Q: What does ωB97M-V//r2SCAN+rVV10 give for pyridine adsorbed on bare bixbyite In2O3(111) (coverage 0.56 per nm², intact)?
A: The E_slab+ads − E_slab − E_ads,free is -1.42 eV.

Q: What does CCSD(T)//ωB97X-D3(BJ) give for the gas-phase dissociative ionization e⁻ + MgEt2 → MgEt⁺ + C2H5 + 2 e⁻ (remark: not checked against measurements)?
A: The 0 K thermochemical limit for the reaction is 8.79 eV.